DFT results

GGA-PBEsol run on La2Co4Si3Ge (Amm2) (remark: doubtful: it relaxed to a cell whose proportions differ from the given one's by over 8%) finished: bulk modulus = 129 GPa
r²SCAN run on intermetallic Ag4Zn2Ga (Cmmm) finished: density = 8.812 g/cm³, mean distance to the nearest neighbour = 2.703 Å, mean distance from the Ga site to its 12 nearest neighbours = 2.796 Å
PET-OMat-S (machine-learned potential) run on ordered MgS0.5Te0.5 (Pmn21), at a pressure of 1.5 GPa finished: lowest optical phonon at the zone centre (negative if imaginary) = 42.90 cm⁻¹
Stillinger-Weber (force field) run on CdHgZn6Se8 (cadmium mercury zinc selenide) (P3m1) finished: bulk modulus = 62 GPa
GGA-PBEsol run on Na2NiZnO4 (P2/m), +2.4% uniaxial strain along [100], other dimensions held (remark: without LO-TO splitting) finished: top optical phonon = 530 cm-1
GGA-PBEsol run on intermetallic La2ScAg3 (P4/mmm) finished: density of states within about 0.2 eV of the Fermi level = 1.056 states/eV per atom, Drude plasma energy (mean over directions) = 4.471 eV, Drude plasma energy (in the basal plane) = 4.958 eV, Drude plasma energy (along c) = 3.286 eV, resistivity times mean free path, ρλ (mean over directions) = 11.14 10⁻¹⁶ Ω m², resistivity times mean free path, ρλ (in the basal plane) = 9.402 10⁻¹⁶ Ω m²
vdW-DF2 run on ScNi2Si2 (scandium nickel silicide) (I4/mmm) finished: energy of formation = -0.58 eV/atom
SevenNet-0 (machine-learned potential) run on ordered BaMg1.5Zn0.5 (R-3m) finished: bulk modulus = 21 GPa
PET-MAD-S 1.6 (machine-learned potential) run on intermetallic La7In (Fm-3m) finished: energy of formation = -0.15 eV/atom
r2SCAN+rVV10 run on HfPt4S10 (hafnium platinum sulfide) (C2/m), using the HfSn4S10 cell parameters finished: lowest optical phonon at the zone centre (negative if imaginary) = 25.02 cm⁻¹
HSE run on TaCrSiC3 (P3m1) finished: volume = 12.0 Å³/atom
r²SCAN run on HfSc3In4 (I4/mmm) finished: lowest optical phonon at the zone centre (negative if imaginary) = 58.97 cm⁻¹
PET-OMat-S (machine-learned potential) run on PtAuIn2 (P-3m1) finished: volume = 22.3 Å³/atom
PET-OMat-S (machine-learned potential) run on gamma′-GaSe (R-3m) (remark: doubtful: it includes the strain energy of another functional's geometry) finished: energy of formation = -0.57 eV/atom; vs experiment: GaSe (phase not stated): formation enthalpy -38.5 kcal/mol (298 K)
MACE-MPA-0+D3(BJ) (machine-learned potential) run on AlScGe2O7 (C2) finished: energy of formation = -2.60 eV/atom
HSE run on Al2ZrO5 (Cmcm), -0.5% biaxial strain in the (001) plane finished: calculated band gap = 6.48 eV